DFT results

[r2SCAN meta-GGA] quartz-type germanium oxide (remark: doubtful: it includes the strain energy of another functional's geometry): formation energy from the elements = -1.72 eV atom⁻¹ [experiment: formation enthalpy = -1.857 eV/atom (hexagonal)]
[optB88-vdW] CuScTe2 in R-3m, No. 166 (remark: doubtful: it includes the strain energy of another functional's geometry): formation energy from the elements = -0.66 eV atom⁻¹
[PET-MAD-S 1.6 (machine-learned potential)] Na2InClBr2 in P3m1: formation energy from the elements = -1.57 eV atom⁻¹
[PBE+D3(BJ)+SOC] PbGeAs2 in R3m (remark: doubtful: it includes the strain energy of another functional's geometry): formation energy from the elements = 0.18 eV atom⁻¹
[SevenNet-0 (machine-learned potential)] Hf2ZrTaO8 in Pmm2: formation energy from the elements = -3.20 eV atom⁻¹
[GGA-PBEsol] AgGaOSe in Pm, No. 6: formation energy from the elements = -0.63 eV atom⁻¹
[SevenNet-0 (machine-learned potential)] CoIrRu2CuAl5 in Pm: formation energy from the elements = -0.71 eV atom⁻¹
[MACE-MPA-0 (machine-learned potential)] AlScO3 in C2/m, No. 12: formation energy from the elements = -3.43 eV atom⁻¹
[PET-MAD-S 1.6 (machine-learned potential)] Ge3P4 in P6_3/m, No. 176: formation energy from the elements = 0.26 eV atom⁻¹
[DFT-LDA] PtCo3Si4 in R3, No. 146: formation energy from the elements = -0.64 eV atom⁻¹
[GGA-PBEsol] PtAgCuAl in F-43m, No. 216: formation energy from the elements = -0.31 eV atom⁻¹
[rSCAN] Zr3TiO6Te2 in Pm, No. 6 (remark: doubtful: it includes the strain energy of another functional's geometry): formation energy from the elements = -2.81 eV atom⁻¹
[SevenNet-0+D3(BJ) (machine-learned potential)] SnSi3O8 in C2/m, No. 12, Cm-ordered: formation energy from the elements = -2.42 eV atom⁻¹
[GGA-PBE] Sn3ZnO4 in Pm-3m, No. 221: formation energy from the elements = -0.81 eV atom⁻¹
[GGA-PBEsol] TaAl5 in P6322 (remark: doubtful: it includes the strain energy of another functional's geometry): formation energy from the elements = -0.16 eV atom⁻¹
[MACE-MPA-0 (machine-learned potential)] Sn5Ge3O8 in Cm, No. 8 (remark: doubtful: it includes the strain energy of another functional's geometry): formation energy from the elements = -1.30 eV atom⁻¹